ordered Zr0.6Hf0.4O2 [#12] was studied in MACE-MPA-0 (machine-learned potential), where its G_VRH equals 90.35 GPa, its VRH Young's modulus equals 240.4 GPa, its Poisson's ratio from the Hill-averaged bulk and shear moduli equals 0.331, its longitudinal wave speed cL in a polycrystal equals 6.765 km s⁻¹, its aggregate shear-wave velocity VS equals 3.403 km s⁻¹ and its elastic Debye temperature θD equals 507.5 K.
Within GGA-PBEsol, Zr3N [R-3c] (-1.5% biaxial strain in the (0001) plane) is found to have a lattice strain Δd/d0 of the (0001) planes of 1.281 %.